Simulation summary

Task: estimate the LDA result for AuNb2C in R-3m, no. 166 (+1% isotropic strain within the (10-10) plane).
Answer: D(E) averaged from about 0.2 eV below to about 0.2 eV above EF 0.478 states/eV per atom, average Fermi velocity 4.906 10⁵ m/s, strain energy 3.291 meV per atom and mean in-plane stress σ∥ (positive = tensile) 3.746 GPa

Q: What does PBEsol give for AlCu2 in P-3m1, no. 164?
A: The D(E) averaged from about 0.2 eV below to about 0.2 eV above EF is 0.223 states/eV per atom.

Task: estimate the HSE06 result for MoNb4N5 in Amm2, no. 38.
Answer: D(E) averaged from about 0.2 eV below to about 0.2 eV above EF 0.227 states/eV per atom

Task: estimate the r2SCAN result for BiSnCu in P63mc, no. 186 (2 GPa).
Answer: D(E) averaged from about 0.2 eV below to about 0.2 eV above EF 0.386 states/eV per atom

Q: What does r2SCAN give for In3Ti in I4/mmm, no. 139?
A: The D(E) averaged from about 0.2 eV below to about 0.2 eV above EF is 0.486 states/eV per atom and the average Fermi velocity is 4.762 10⁵ m/s.

Task: estimate the SOGGA11 result for Zn3AgRh2 in P4/mmm, no. 123.
Answer: D(E) averaged from about 0.2 eV below to about 0.2 eV above EF 0.263 states/eV per atom

Q: What does r2SCAN give for InCuAg in I4mm, no. 107 (-3% isotropic strain within the (100) plane)?
A: The D(E) averaged from about 0.2 eV below to about 0.2 eV above EF is 0.237 states/eV per atom, the average Fermi velocity is 12.14 10⁵ m/s, the strain energy is 1.132 meV per atom and the mean in-plane stress σ∥ (positive = tensile) is -0.522 GPa.

Task: estimate the r2SCAN-L result for V2Ta4C3 in P3m1, no. 156.
Answer: D(E) averaged from about 0.2 eV below to about 0.2 eV above EF 0.347 states/eV per atom

Task: estimate the WC result for Zr2Te in P-3m1.
Answer: D(E) averaged from about 0.2 eV below to about 0.2 eV above EF 0.458 states/eV per atom and average Fermi velocity 2.103 10⁵ m/s

Task: estimate the PBEsol result for Al4Fe5Si in P4/mmm, no. 123.
Answer: D(E) averaged from about 0.2 eV below to about 0.2 eV above EF 1.014 states/eV per atom, spin polarization near EF -56.24 % and maximum spin magnetic moment on a single atom 0.765 μB

Q: What does WC give for MoPt in Amm2?
A: The D(E) averaged from about 0.2 eV below to about 0.2 eV above EF is 0.710 states/eV per atom.

Task: estimate the PBEsol result for PdBaGe3 in I4mm, no. 107.
Answer: D(E) averaged from about 0.2 eV below to about 0.2 eV above EF 0.382 states/eV per atom

Q: What does PBEsol give for Fe5Co in Cmmm?
A: The D(E) averaged from about 0.2 eV below to about 0.2 eV above EF is 0.802 states/eV per atom, the spin polarization near EF is 28.56 % and the maximum spin magnetic moment on a single atom is 2.467 μB.

Task: estimate the HSE06 result for Hf2RuN3 in Immm.
Answer: D(E) averaged from about 0.2 eV below to about 0.2 eV above EF 0.186 states/eV per atom

Task: estimate the vdW-DF3-opt2 result for PdPt3Si2 in Cm, no. 8.
Answer: D(E) averaged from about 0.2 eV below to about 0.2 eV above EF 0.477 states/eV per atom

Task: estimate the r2SCAN result for GaIn4Sb5 in R3m, no. 160.
Answer: D(E) averaged from about 0.2 eV below to about 0.2 eV above EF 0.031 states/eV per atom